Calculated properties

| formula | symmetry | system | theory | remark | result |
|---|---|---|---|---|---|
| RbGe₃As₃ | Pnma, No. 62 | - | r2SCAN | - | volume 28.6 Å³/atom |
| sodium cadmium tin sulfide Na₂CdSnS₄ | Pmn2₁, No. 31 | - | r2SCAN, of the electrons alone, at long wavelengths | - | birefringence 0.172; refractive index 2.016 |
| ordered Pd₂OBr₀.₂₅Cl₁.₇₅ | Pmm2, No. 25 | - | r2SCAN | - | volume 20.1 Å³/atom |
| LiNiO2 | C2/m | - | HSE06 | - | largest atomic moment 0.85 μB; magnetisation 0.00 T; lead of parallel spins over the best other order -50 meV per magnetic atom |
| NaAlAs4 | Pnma | (102) surface | r2SCAN+rVV10 | - | surface energy 0.75 J/m2 |
| zinc beryllium telluride ZnBeTe₂ | I4̄2d, No. 122 | - | the Wannier-Mott model (on r2SCAN's masses and permittivity) | by the Wannier-Mott model | calculated binding energy of the exciton that the optical gap counts 0.07 eV |
| potassium aluminum tin antimonide KAlSnSb₂ | P3m1, No. 156 | temperature: 300, bands: hse06, carriers: electrons, doping: 19 | phonons at Γ and the response to a field (r2SCAN+rVV10) | - | static permittivity, as AMSET was given it 11.9; polar phonon's effective energy 18 meV |
| copper magnesium oxide CuMg₃O₄ | P4₁22, No. 91 | - | r2SCAN+U+rVV10 | - | density 4.47 g/cm³; energy above competing phases 38 meV/atom |